- orthorhombic ordered Sn0.5Ge0.5Te (space group #62), vacancy on the tellurium sublattice (VTe): DD-RSH-CAM (remark: further charges may be stable) (2+/0) level relative to the valence band maximum 0.19 eV, (2+/0) level's depth below the conduction band minimum 0.32 eV